Computed values

compound; symmetry; system; method; density of states within about 0.4 eV of the Fermi level [states/eV per atom]
YAgAl₂; C2/m; -; N12; 0.517
Ta₅Nb₃C₂N₂; P3m1; neutral Ta-site vacancy (VTa) (site 3 of 5), supercell of 48 atoms; r²SCAN; 0.385
Sc5Si2Bi; Fmmm; -; HISS; 0.759
Nb₁₄PtSn; Cmmm; -; GGA-PBEsol; 0.976